First-principles data

bare hexagonal La2O3(0001), reaction HfCl4 → HfCl3* + Cl* (dissociative adsorption), 1.20 nm² cell
functional: r2SCAN+rVV10
remark: the saddle may be that of another motion
Bader net atomic charge on the reacting La atom, transition state: 2.09 e
Bader net atomic charge on the reacting O atom, transition state: -1.30 e
Bader net atomic charge on the reacting Hf atom, transition state: 2.42 e
Bader net atomic charge on the reacting Cl atom, transition state: -0.77 e

(0001) LaF3, ligand transfer F* + SiHCl(CH3)2 → Cl* + SiHF(CH3)2, which hands Cl to a top La atom (originally bonded to 9 F), 1.33 nm² cell
functional: r2SCAN+rVV10
QTAIM charge of the reacting La atom in the transition state: 2.38 e
QTAIM charge of the reacting F atom in the transition state: -0.86 e
QTAIM charge of the reacting Si atom in the transition state: 2.95 e
QTAIM charge of the reacting Cl atom in the transition state: -0.76 e